First-principles data

Calculations on Mo<sub>2</sub>CoS<sub>4</sub> (space group C2/m) with MACE-MPA-0 (machine-learned potential) yield a formation energy per atom of -0.6 eV/atom.

With PET-OMat-S+D3(BJ) (machine-learned potential), we obtain for the (11-20) surface of Al2PAs (space group R3m) (5.9 Å film) a surface energy σ of 1.1 J/m2.

With SevenNet-0 (machine-learned potential), we obtain for Nb<sub>2</sub>CN(100) surface (space group Imm2) (t<sub>film</sub> = 9.0 Å) a surface energy σ of 1.9 J/m2.

With r²SCAN, we obtain for ordered Zr<sub>0.5</sub>Ti<sub>0.5</sub>FeH (space group Amm2) (remark: doubtful) a DOS within ~0.2 eV of E<sub>F</sub> of 0.570 states/eV per atom, a spin polarization near the Fermi level of -39.74 % and a maximum site-projected spin moment of 1.821 Bohr magnetons.